First-principles data

MgCuSTe (Cc) | PBEsol | ρ 4.561 g/cm^3 | mean distance to the closest neighbouring atom 2.365 Å | lattice parameter a 8.346 Å | b-axis lattice constant 8.677 Å | c lattice constant 5.945 Å | interaxial angle β in the conventional cell 123.2 deg
In3SbTe6 (P21/m), Pb substituting for Sb, 1 in 4 | PET-OMAD-S+D3(BJ) (machine-learned potential) | substitution energy -0.3 eV
Pb₅CdSe₃Te₃ (Pmm2, no. 25), neutral Te vacancy (V_Te) (site 3 of 3), 24-atom cell | r2SCAN+rVV10 | calculated largest spacing between adjacent energy levels near the Fermi level 0.231 eV | calculated occupied-unoccupied gap 0.074 eV
intermetallic AgAl₃(101) slab (P4/nmm, no. 129), 11.3 Å film | r2SCAN | mean distance to the closest neighbouring atom 2.767 Å | film thickness t from the outermost nuclear positions 10.66 Å | smallest interatomic separation 2.726 Å
TaWSe₂Te₂ (P3m1, no. 156), neutral Ta vacancy (V_Ta) (next to 6 Se), 36-atom cell, from the pure elements | r2SCAN-L (remark: doubtful: it includes the strain energy of another functional's geometry) | defect formation energy 3.5 eV
silver copper manganese selenide (AgCu₂MnSe₄) (I4̄2m, no. 121), Cd on the Ag site (Cd_Ag), 1 in 4 | HISS | net magnetic moment of the simulation cell (spin only) 9 μB | largest on-site spin moment 3.997 μB
Pb₃Sn₂S₄Se (C2, no. 5), Cu on the Pb site (Cu_Pb) (site 3 of 3), 1 in 15 | HSE06 (remark: doubtful: it includes the strain energy of another functional's geometry) | substitution energy 0.9 eV
titanium sulfide (TiS₃) (Cmcm, no. 63), 2D form, 1 layer | HISS | electron affinity 4.6 eV
WMoSTe₃ (P3m1, no. 156), neutral W vacancy (V_W) (next to 3 S and 3 Te), 48-atom cell | rVV10 | calculated occupied-unoccupied gap 0.000 eV
Cs3VO2S2 (Imm2), (100) surface, 16.3 Å film | PBEsol | VBM depth below vacuum 4.1 eV
intermetallic NbRhPtCu(100) slab (I4̄m2, no. 119), 7.8 Å film | PBEsol | surface energy per unit area 2.8 J/m2
tantalum arsenide (TaAs₂) (C2/m, no. 12), neutral As vacancy (V_As) (8-fold site), 36-atom cell, Ta-rich | HSE06 (remark: doubtful: it includes the strain energy of another functional's geometry) | defect formation energy 2.5 eV
chromium cobalt carbide (Cr₂CoC) (Pnma, no. 62), (100)-oriented surface, 7.7 Å film | PBEsol | DOS within ~0.2 eV of E_F 1.114 states/eV per atom | spin polarisation in the vicinity of the Fermi level 6.70 % | largest on-site spin moment 1.169 μB
Ni4SnSiO8 (F-43m) | PBEsol+U (remark: doubtful: it includes the strain energy of another functional's geometry) | excess enthalpy over a mechanical mixture of Fd3̄m Ni₂SiO₄ and Fd3̄m Ni₂SnO₄ 29.92 meV/atom
Y2ZrIr3 (P63/mmc), (10-10) surface, 4.9 Å film | r2SCAN+SOC (remark: doubtful: it includes the strain energy of another functional's geometry) | surface energy per unit area 1.9 J/m2
PdNiCu4 (P4/mmm), (110) surface, 9.4 Å film | PBEsol | vacuum work function 4.9 eV
intermetallic TiCo₂Al₂ (R3m, no. 160) | LDA (remark: doubtful: it includes the strain energy of another functional's geometry) | enthalpy of formation -0.2 eV per atom
intermetallic Mg₅Ga₄Al₄ (P1̄, no. 2), neutral Ga vacancy (V_Ga), 26-atom cell | HSE06 | DOS within ~0.4 eV of E_F 0.352 states/eV per atom
NbPt5Pd2 (I4/mmm), neutral Pt-on-Nb antisite, 32-atom cell | HSE06 | DOS within ~0.4 eV of E_F 0.743 states/eV per atom
InGa₇TeSe₇ (P3m1, no. 156), neutral Se vacancy (V_Se) (site 6 of 7), 48-atom cell, from the pure elements | r2SCAN-L (remark: doubtful: it includes the strain energy of another functional's geometry) | defect formation energy 3.2 eV
W₂SSeTe₂ (P3m1, no. 156), neutral Se vacancy (V_Se), 24-atom cell, from the pure elements | r2SCAN+rVV10 | defect formation energy 3.8 eV
Ga₅AlN₄P₂ (P3, no. 143), C on the N site (C_N) (next to 1 Al and 3 Ga), 1 in 12 | r2SCAN | lattice parameter a 5.855 Å | c lattice constant 5.623 Å | average nearest-neighbor distance at the 4-coordinate dopant site 1.999 Å | relative variation of the volume per atom 0.353 %
intermetallic YZrZn₂ (Fm3̄m, no. 225) | PBEsol | elastic constant C44 51.44 GPa | Poisson's ratio (Hill) 0.328 | longitudinal sound velocity v_l (polycrystalline) 4.493 km s⁻¹ | S-wave velocity of the polycrystalline material 2.275 km s⁻¹ | Debye temperature derived from elastic moduli 281.2 K
calcium nickel germanide (CaNiGe) (P4/nmm, no. 129) | LDA | DOS within ~0.2 eV of E_F 0.724 states/eV per atom